Calculated properties

P_Si + H near the 4H-SiC/SiO2 interface (polar faces), 5.8 Å inside 4H-SiC from interface 1, SiO2/4H-SiC on the (0001) Si face
functional: HSE
remark: one site in one model
net spin polarization N↑ − N↓ in charge state +1: 1 μB
largest atomic Hirshfeld spin population, on P, charge state +1: 0.36 μB